First-principles data

| Crystal | Case | Theory | Remark | Insertion energy of the intact molecule from the gas phase to a site beside the bond in the empty glass [eV] |
|---|---|---|---|---|
| HfAl2O5 glass | reaction Al-O + H2 → Al-H + H-O of one molecule with one Al-O bond, attack on the Al of an AlO4 unit at one 1.8 Å bond chosen for a low saddle point, leaving O shared by 3 Al at 120° and 131° to that bond | r²SCAN on r²SCAN+rVV10 geometries | not checked against measurements; a learned potential made the glass; other bonds change too; the search is unsure in glasses with a metal; includes a lasting rearrangement of the glass | 0.64 |
| amorphous Al2SiO5 | reaction Al-O + H2 → Al-H + H-O of one molecule with one Al-O bond, at one 1.7 Å bond picked for a low transition state and for a low product, with the attacked Al bonded to 4 O, and the leaving O to 2 Al at an angle of 126° to the bond | r²SCAN+rVV10 | not checked against measurements; a learned potential made the glass; the search is unsure in glasses with a metal | -0.04 |